wurtzite ZnO (space group P63mc), at 4 GPa by DFT (PBEsol) => minimum optical phonon frequency ω_min at the Γ point (imaginary modes negative) 89.27 1/cm
YLaAl2Si2 (space group Imm2) by r2SCAN meta-GGA (remark: doubtful: it includes the strain energy of another functional's geometry) => formation energy -0.71 eV/atom
ordered Cd0.5Zn0.5Se (space group No. 160) by DFT (PBE) => average volume per atom 26.6 Å³/atom
ZrTi2O6 (space group No. 71), on the lattice of Hf2ZrO6 by r2SCAN meta-GGA (remark: doubtful) => electron effective mass 1.94 m₀
MgCdSeTe (space group P3m1) by DFT-LDA => computed minimum direct band gap 0.657 eV
AlCuAgPt (space group No. 47), +1% uniaxial strain along [010] by DFT (PBEsol) => computed E_gap 0.00 eV
NbTa2Rb3O9 (space group No. 164) by SevenNet-l3i5 (machine-learned potential) => average volume per atom 13.6 Å³/atom
CsNbWO6 (space group Imma), +1.5% biaxial strain in the (100) plane by DFT (PBEsol) => electron effective mass 0.81 m₀
GaScAu2Se4 (space group No. 164) by DFT (PBE) (remark: doubtful) => polycrystalline shear modulus in the Voigt-Reuss-Hill approximation 13.16 GPa, VRH-averaged elastic modulus E 36.37 GPa, elastic stiffness constant C11 53.13 GPa, elastic stiffness constant C12 31.02 GPa, elastic stiffness constant C13 41.53 GPa, elastic stiffness constant C33 209.6 GPa
NbTa3S7Se (space group No. 156) by r2SCAN meta-GGA (remark: doubtful) => density of states within about 0.4 eV of the Fermi energy 0.628 states/eV per atom
WCrB8 (space group C2/m), -4.5% biaxial strain in the (100) plane by PET-OMat-S (machine-learned potential) => ΔE vs. the undeformed cell 71.49 meV/atom, direction-averaged in-plane stress σ_ip (positive for tension) -34.63 GPa
NbAlO4 (space group No. 115), on the lattice of ScNbO4 by DFT (PBE) => computed E_gap 1.80 eV
TaRuRhAl (space group P4mm) by PET-OMat-S (machine-learned potential) => formation energy -0.67 eV/atom
In2AuAgPt4 (space group No. 123) by PET-OMat-S (machine-learned potential) => polycrystalline shear modulus in the Voigt-Reuss-Hill approximation 53.99 GPa, VRH-averaged elastic modulus E 145.4 GPa, elastic stiffness constant C11 219.7 GPa, elastic stiffness constant C12 116.9 GPa, elastic stiffness constant C13 132.1 GPa, elastic stiffness constant C33 220.9 GPa
Al2ScLaO6 (space group No. 123), at 5 GPa by DFT (PBE) => change in cell volume -2.391 %
Sb2SSeI2, nanosheet, -1.5% biaxial strain in its plane by PBE+D3(BJ) => computed minimum direct band gap 1.798 eV
InAuSbCl (space group No. 31) by PBE+D3(BJ) => theoretical density 8.117 g cm⁻³, mean nearest-neighbor separation 2.598 Å, lattice parameter a 3.379 Å, lattice constant b 9.829 Å, c 5.778 Å, ⟨d_NN⟩ (Sb site, 4-fold coordination) 2.990 Å
Nb2TaCaO6 (space group No. 38), -3% biaxial strain in the (100) plane by DFT (PBE) => density of states within about 0.2 eV of the Fermi energy 0.426 states/eV per atom
InGaAl2N4 (space group P3m1) by PW91 => reciprocal of the direction-averaged inverse hole effective mass 0.629 m₀
Heusler Rh2CuSn (space group Fm-3m), +1.2% biaxial strain in the (001) plane by MACE-MPA-0 (machine-learned potential) (remark: without LO-TO splitting) => maximum zone-center phonon frequency (no LO-TO splitting) 184 1/cm
Ga4Tl4SSe7 (space group No. 156) by r2SCAN+D3(BJ) => electron effective mass 0.08 m₀
CoVTaSc (space group No. 99), on the lattice of ScTaMnCo by DFT (PBE) => mean nearest-neighbor separation 2.640 Å, ⟨d_NN⟩ (V site, 14-fold coordination) 2.880 Å
NiCo3RuSi10 (space group No. 44), +1% biaxial strain in the (001) plane by r2SCAN meta-GGA => average volume per atom 13.2 Å³/atom
NbTiSi4 (space group No. 38) by LAK => density of states within about 0.2 eV of the Fermi energy 0.369 states/eV per atom